DFT results

HSE06 run on half-Heusler ZrRhBi(111) surface, Bi termination above Rh, from the bulk band edges finished: valence band maximum below the vacuum level = 4.69 eV
HSE06 run on monoclinic Ta3SBr7 [No. 8], fluorine at the bromine position (F_{Br}), 4b position, fractional coordinates 0.18, 0.25, 0.27 finished: donor level (+/0) above E_v = 0.14 eV, donor level (+/0) below E_c = 1.45 eV